Task: estimate the r²SCAN result for CsSc<sub>8</sub>Ge<sub>2</sub>S<sub>8</sub> [P2/m].
Answer: calculated density 3.43 g/cc, energy relative to competing phases 43 meV atom⁻¹, atomisation energy per atom 5.24 eV/atom and total density of states (TDOS) at E<sub>F</sub> 0.17 per eV per atom

Q: What does r²SCAN give for MgZnSiO<sub>4</sub> [I2<sub>1</sub>2<sub>1</sub>2<sub>1</sub>]?
A: The calculated density is 3.82 g/cc, the energy relative to competing phases is 37 meV atom⁻¹ and the atomisation energy per atom is 5.36 eV/atom.

Q: What does r²SCAN give for Re<sub>16</sub>C<sub>5</sub>N<sub>3</sub> [P-6m2]?
A: The calculated density is 18.59 g/cc, the energy relative to competing phases is 5 meV atom⁻¹, the atomisation energy per atom is 7.19 eV/atom and the total density of states (TDOS) at E<sub>F</sub> is 0.26 per eV per atom.

Q: What does r²SCAN give for NaGaGeO4 [R3]?
A: The calculated density is 3.85 g/cc, the energy relative to competing phases is 14 meV atom⁻¹ and the atomisation energy per atom is 4.71 eV/atom.

Task: estimate the r²SCAN result for WRu<sub>6</sub>Si [P-6m2].
Answer: calculated density 12.40 g/cc, energy relative to competing phases 162 meV atom⁻¹, atomisation energy per atom 6.33 eV/atom and total density of states (TDOS) at E<sub>F</sub> 0.83 per eV per atom

Task: estimate the r²SCAN result for CsCo4As12 [Im-3].
Answer: calculated density 7.15 g/cc, atomisation energy per atom 3.41 eV/atom and total density of states (TDOS) at E<sub>F</sub> 0.23 per eV per atom

In the lab, Al (Fm-3m) shows a cohesive energy of 329.7 kJ/mol, or 3.417 eV per atom. In the lab, Al (fcc, Fm-3m) shows a density of 2.7 g/cm³.
Q: What does r²SCAN give for aluminum [Pm]?
A: The calculated density is 2.50 g/cc, the energy relative to competing phases is 66 meV atom⁻¹, the atomisation energy per atom is 3.53 eV/atom and the total density of states (TDOS) at E<sub>F</sub> is 0.35 per eV per atom.

Task: estimate the r²SCAN result for SrScTi<sub>3</sub>SiN<sub>3</sub> [Cmcm].
Answer: calculated density 4.29 g/cc, energy relative to competing phases 93 meV atom⁻¹, atomisation energy per atom 5.80 eV/atom and total density of states (TDOS) at E<sub>F</sub> 0.45 per eV per atom

Task: estimate the r2SCAN+rVV10 result for K<sub>2</sub>Zn<sub>13</sub>Te<sub>14</sub> [P4<sub>2</sub>/nmc].
Answer: calculated density 5.41 g/cc, energy relative to competing phases 27 meV atom⁻¹ and atomisation energy per atom 2.62 eV/atom

Q: What does r²SCAN give for L10 PtCd?
A: The calculated density is 15.01 g/cc and the total density of states (TDOS) at E<sub>F</sub> is 0.254 per eV per atom.

Q: What does r²SCAN give for Ti<sub>5</sub>Ta<sub>3</sub>N<sub>8</sub> [Im-3m]?
A: The calculated density is 9.32 g/cc, the energy relative to competing phases is 110 meV atom⁻¹, the atomisation energy per atom is 6.96 eV/atom and the total density of states (TDOS) at E<sub>F</sub> is 0.39 per eV per atom.

Task: estimate the r2SCAN+rVV10 result for Ca<sub>6</sub>Ga<sub>2</sub>As<sub>2</sub>Se<sub>5</sub> [R3m].
Answer: calculated density 4.12 g/cc, energy relative to competing phases 65 meV atom⁻¹ and atomisation energy per atom 4.35 eV/atom

Q: What does r2SCAN+rVV10 give for K<sub>2</sub>CaZrTe<sub>4</sub> [P2/m]?
A: The calculated density is 4.41 g/cc, the energy relative to competing phases is 6 meV atom⁻¹ and the atomisation energy per atom is 3.89 eV/atom.

Q: What does r²SCAN give for NdOsSi3 [I4mm]?
A: The calculated density is 7.78 g/cc, the energy relative to competing phases is 17 meV atom⁻¹ and the total density of states (TDOS) at E<sub>F</sub> is 0.34 per eV per atom.

Q: What does r²SCAN give for NaHg<sub>2</sub>AlO<sub>4</sub> [P2/c]?
A: The calculated density is 6.77 g/cc and the atomisation energy per atom is 3.65 eV/atom.

Task: estimate the r²SCAN result for CoNi<sub>2</sub> [P6<sub>3</sub>/mmc].
Answer: calculated density 9.22 g/cc, energy relative to competing phases 24 meV atom⁻¹, atomisation energy per atom 4.67 eV/atom and total density of states (TDOS) at E<sub>F</sub> 1.16 per eV per atom

Q: What does rev-vdW-DF2 give for SbTe [P-3m1]?
A: The calculated density is 6.38 g/cc, the energy relative to competing phases is 1 meV atom⁻¹ and the total density of states (TDOS) at E<sub>F</sub> is 0.02 per eV per atom.

Q: What does r2SCAN+rVV10 give for CsHgCl<sub>3</sub> [P3<sub>2</sub>]?
A: The calculated density is 4.74 g/cc, the energy relative to competing phases is -10 meV atom⁻¹ and the atomisation energy per atom is 2.59 eV/atom.

Task: estimate the r2SCAN+rVV10 result for BiIn<sub>3</sub>Te<sub>2</sub> [I4/mmm].
Answer: calculated density 7.51 g/cc, energy relative to competing phases 30 meV atom⁻¹, atomisation energy per atom 2.86 eV/atom and total density of states (TDOS) at E<sub>F</sub> 0.33 per eV per atom

Task: estimate the r²SCAN result for AcIr<sub>2</sub>Si<sub>2</sub> [P2<sub>1</sub>/c].
Answer: calculated density 11.07 g/cc, energy relative to competing phases -126 meV atom⁻¹, atomisation energy per atom 6.50 eV/atom and total density of states (TDOS) at E<sub>F</sub> 0.29 per eV per atom

Q: What does r2SCAN+rVV10 give for Ba<sub>2</sub>AgSbTe [P6<sub>3</sub>/mmc]?
A: The calculated density is 5.86 g/cc and the atomisation energy per atom is 3.98 eV/atom.

Q: What does r²SCAN give for Rb2Lu2Ti3O10 [Pc]?
A: The calculated density is 6.13 g/cc, the energy relative to competing phases is 16 meV atom⁻¹ and the atomisation energy per atom is 6.36 eV/atom.

Q: What does r²SCAN give for La<sub>4</sub>Y<sub>2</sub>O<sub>9</sub> [C2/m]?
A: The calculated density is 6.30 g/cc and the atomisation energy per atom is 7.01 eV/atom.

Q: What does r²SCAN give for Ti<sub>3</sub>CN<sub>2</sub> [Immm]?
A: The calculated density is 5.25 g/cc, the energy relative to competing phases is -1 meV atom⁻¹, the atomisation energy per atom is 6.86 eV/atom and the total density of states (TDOS) at E<sub>F</sub> is 0.36 per eV per atom.

Q: What does r²SCAN give for sodium stannate [Cmcm]?
A: The calculated density is 4.02 g/cc and the atomisation energy per atom is 4.08 eV/atom.

Task: estimate the r²SCAN result for Ba<sub>3</sub>MgAu<sub>5</sub> [P-62m].
Answer: calculated density 9.05 g/cc, energy relative to competing phases 20 meV atom⁻¹, atomisation energy per atom 3.52 eV/atom and total density of states (TDOS) at E<sub>F</sub> 0.49 per eV per atom

Q: What does r²SCAN give for CoFeN2 [I-42d]?
A: The calculated density is 5.77 g/cc, the energy relative to competing phases is 136 meV atom⁻¹, the atomisation energy per atom is 4.72 eV/atom and the total density of states (TDOS) at E<sub>F</sub> is 0.29 per eV per atom.

Q: What does r²SCAN give for RhZnAl2 [Cmme]?
A: The calculated density is 6.65 g/cc, the atomisation energy per atom is 4.11 eV/atom and the total density of states (TDOS) at E<sub>F</sub> is 0.254 per eV per atom.

Task: estimate the r²SCAN result for Hf<sub>3</sub>BN [Pnma].
Answer: calculated density 12.95 g/cc, atomisation energy per atom 7.21 eV/atom and total density of states (TDOS) at E<sub>F</sub> 0.455 per eV per atom

Task: estimate the r²SCAN result for Na2LaAcO2N2H2 [C2/m].
Answer: calculated density 5.34 g/cc and atomisation energy per atom 4.50 eV/atom

In experiments on Ba3(PO4)2 (R-3m), the density is 5.25 g/cm³.
Task: estimate the r²SCAN result for barium phosphate [R-3m].
Answer: calculated density 5.22 g/cc, energy relative to competing phases -144 meV atom⁻¹ and atomisation energy per atom 5.89 eV/atom

Q: What does r²SCAN give for Mo2SiB2 [I-4m2]?
A: The calculated density is 7.52 g/cc, the energy relative to competing phases is 102 meV atom⁻¹, the atomisation energy per atom is 6.05 eV/atom and the total density of states (TDOS) at E<sub>F</sub> is 0.46 per eV per atom.